Simulation summary

According to r2SCAN, an O atom (bonded to 2 In and 2 Zn; 3.21 Å from the defect) (the higher in coupling of 2 such) at an O vacancy holding one H (charge +1; as H on metal; the missing O was bonded to 3 In and 1 Zn; nearest metals Zn at 1.8 Å, In at 2.2 Å, In at 2.3 Å, In at 2.5 Å and In at 3.6 Å) in amorphous oxide with a metal composition of In:Ga:Zn = 5:1:3 (remark: such values missed their lab check; a learned potential made the glass) has a ¹⁷O quadrupole coupling constant (C_Q) of 3.65 MHz and an EFG tensor asymmetry of 0.50. At the HSE06 on r2SCAN geometries level, an O atom (bonded to 4 In; 3.42 Å from the defect) at interstitial H (charge +1; as a hydroxyl; nearest metals In at 2.5 Å, In at 2.7 Å, Ga at 2.7 Å, In at 2.8 Å and In at 2.9 Å) in amorphous oxide with a metal composition of In:Ga:Zn = 10:1:1 (remark: such values missed their lab check; a learned potential made the glass; includes a lasting rearrangement of the glass) shows a ¹⁷O quadrupole coupling constant (C_Q) of 1.59 MHz. At the LAK on r2SCAN geometries level, an O atom (bonded to 3 In and 1 Zn; 2.44 Å from the defect) at an O vacancy holding two H (charge 0; as two H on metals; the missing O was bonded to 1 In and 3 Zn; nearest metals Zn at 1.9 Å, Zn at 1.9 Å, In at 2.1 Å, Zn at 2.2 Å and In at 3.6 Å) in amorphous oxide with a metal composition of In:Ga:Zn = 5:1:6 (remark: such values missed their lab check; a learned potential made the glass) shows a ¹⁷O quadrupole coupling constant (C_Q) of 2.86 MHz. At the HSE06 on r2SCAN geometries level, an O atom (bonded to 2 Ga and 1 Zn; 3.28 Å from the defect) at interstitial H (charge +1; as a hydroxyl; nearest metals Zn at 2.4 Å, Ga at 2.5 Å, Zn at 2.7 Å, Zn at 3.3 Å and Zn at 3.3 Å) in amorphous InGaZnO4 of low density (4.75 g/cm³) (remark: such values missed their lab check; a learned potential made the glass; includes a lasting rearrangement of the glass; the sign means little, as η is near 1) shows a ¹⁷O quadrupole coupling constant (C_Q) of -5.18 MHz. At the LAK on r2SCAN geometries level, an O atom (bonded to 4 In at 2.12 to 2.23 Å) in a-InZnO (In:Zn = 5:1) (defect-free, quenched sample 1) (remark: such values missed their lab check; a learned potential made the glass) shows a ¹⁷O quadrupole coupling constant (C_Q) of 1.17 MHz. At the r2SCAN level, an O atom (bonded to 2 Ga and 1 Zn; 3.11 Å from the defect) at interstitial H (charge -1; as H on metal; nearest metals Zn at 1.6 Å, Zn at 1.8 Å, In at 2.9 Å, Zn at 3.0 Å and In at 3.3 Å) in amorphous oxide with a metal composition of In:Ga:Zn = 1:1:4 (remark: such values missed their lab check; a learned potential made the glass; usually not the lowest form at this charge) shows a ¹⁷O quadrupole coupling constant (C_Q) of 4.79 MHz and an EFG tensor asymmetry of 0.07. According to r2SCAN, an O atom (bonded to 2 In and 1 Ga; 3.35 Å from the defect) at an O vacancy (charge 0; the missing O was bonded to 2 In and 1 Ga; nearest metals In at 1.8 Å, In at 2.3 Å, Ga at 2.6 Å, Ga at 3.0 Å and Ga at 3.3 Å) in amorphous oxide with a metal composition of In:Ga:Zn = 3:2:1 (remark: such values missed their lab check; a learned potential made the glass; it may ionize in a larger cell) has a ¹⁷O quadrupole coupling constant (C_Q) of 5.68 MHz and an EFG tensor asymmetry of 0.58. At the r2SCAN level, an O atom (bonded to 1 In and 2 Ga; 3.82 Å from the defect) at an O vacancy (charge 0; the missing O was bonded to 2 In and 2 Ga; nearest metals In at 2.0 Å, In at 2.0 Å, Ga at 2.1 Å, Ga at 2.5 Å and Ga at 3.1 Å) in a-InGaO (In:Ga = 1:5) (remark: such values missed their lab check; a learned potential made the glass) shows a ¹⁷O quadrupole coupling constant (C_Q) of 5.41 MHz and an EFG tensor asymmetry of 0.72. At the r2SCAN level, an O atom (bonded to 3 Ga; 2.54 Å from the defect) at interstitial H (charge -1; as a hydroxyl; nearest metals Ga at 2.4 Å, Ga at 2.4 Å, Ga at 2.8 Å, Ga at 3.2 Å and Ga at 3.4 Å) in glassy Ga2O3 (remark: such values missed their lab check; a learned potential made the glass; metals trap two of the electrons, and in HSE06 such forms are almost never as stable as charge +1; includes a lasting rearrangement of the glass) shows a ¹⁷O quadrupole coupling constant (C_Q) of 5.27 MHz and an EFG tensor asymmetry of 0.49. According to r2SCAN, an O atom (bonded to 2 In and 1 Ga; to 2 In, 1 Ga and 1 Zn without the defect; 3.33 Å from the defect) at an O vacancy holding one H (charge -1; as H on metal; the missing O was bonded to 1 In, 1 Ga and 2 Zn; nearest metals Zn at 1.9 Å, Zn at 1.9 Å, In at 2.5 Å, Ga at 2.9 Å and In at 3.4 Å) in amorphous oxide with a metal composition of In:Ga:Zn = 1:1:2 (remark: such values missed their lab check; a learned potential made the glass; it may ionize in a larger cell; metals trap two of the electrons, and in HSE06 such forms are almost never as stable as charge +1; includes a lasting rearrangement of the glass) has a ¹⁷O quadrupole coupling constant (C_Q) of 4.49 MHz and an EFG tensor asymmetry of 0.85. According to LAK on r2SCAN geometries, an O atom (bonded to 4 Zn; to 3 Zn without the defect; 2.49 Å from the defect) at interstitial H (charge -1; as H on metal; nearest metals Zn at 1.8 Å, In at 1.9 Å, Zn at 2.8 Å, Ga at 3.0 Å and Zn at 3.2 Å) in amorphous oxide with a metal composition of In:Ga:Zn = 1:2:1 (remark: such values missed their lab check; a learned potential made the glass; usually not the lowest form at this charge; includes a lasting rearrangement of the glass) has a ¹⁷O quadrupole coupling constant (C_Q) of 1.93 MHz. According to LAK on r2SCAN geometries, an O atom (bonded to 4 In at 2.10 to 2.33 Å) in amorphous oxide with a metal composition of In:Ga:Zn = 2:1:1 (defect-free, quenched sample 3) (remark: such values missed their lab check; a learned potential made the glass) has a ¹⁷O quadrupole coupling constant (C_Q) of 2.37 MHz. At the HSE06 on r2SCAN geometries level, an O atom (bonded to 2 In and 1 Zn; 2.96 Å from the defect) at interstitial H (charge -1; as H on metal; nearest metals In at 1.8 Å, In at 2.0 Å, Ga at 2.8 Å, Zn at 3.3 Å and Zn at 3.4 Å) in amorphous oxide with a metal composition of In:Ga:Zn = 4:2:3 (remark: such values missed their lab check; a learned potential made the glass; usually not the lowest form at this charge; includes a lasting rearrangement of the glass) shows a ¹⁷O quadrupole coupling constant (C_Q) of 6.13 MHz. According to LAK on r2SCAN geometries, an O atom (neighbours Ga at 1.80 Å (which has 4 O), In at 2.11 Å (5 O), In at 2.17 Å (5 O); 1.6 Å from the defect) at an O vacancy (charge +2; the missing O was bonded to 2 In, 1 Ga and 1 Zn; nearest metals Zn at 2.0 Å, Ga at 2.4 Å, In at 2.4 Å, In at 2.4 Å and Zn at 3.2 Å) in amorphous oxide with a metal composition of In:Ga:Zn = 2:1:2 (remark: such values missed their lab check; a learned potential made the glass; includes a lasting rearrangement of the glass) has a ¹⁷O quadrupole coupling constant (C_Q) of 3.63 MHz and an EFG tensor asymmetry of 0.81. According to HSE06 on r2SCAN geometries, an O atom (bonded to 2 Ga and 1 Zn; 3.94 Å from the defect) at an O vacancy (charge 0; the missing O was bonded to 2 Ga and 1 Zn; nearest metals Ga at 1.5 Å, Ga at 1.7 Å, Zn at 2.2 Å, Ga at 3.2 Å and Ga at 3.3 Å) in a-GaZnO (Ga:Zn = 2:1) (remark: such values missed their lab check; a learned potential made the glass) has a ¹⁷O quadrupole coupling constant (C_Q) of 5.16 MHz. At the r2SCAN level, an O atom (bonded to 1 In and 3 Zn; 3.49 Å from the defect) at interstitial H (charge -1; as a hydroxyl; nearest metals Zn at 2.3 Å, In at 2.4 Å, In at 2.7 Å, In at 2.8 Å and In at 3.0 Å) in amorphous In-Ga-Zn oxide (In:Ga:Zn = 3:1:2) (remark: such values missed their lab check; a learned potential made the glass; metals trap two of the electrons, and in HSE06 such forms are almost never as stable as charge +1; includes a lasting rearrangement of the glass) shows a ¹⁷O quadrupole coupling constant (C_Q) of -2.23 MHz and an EFG tensor asymmetry of 0.75.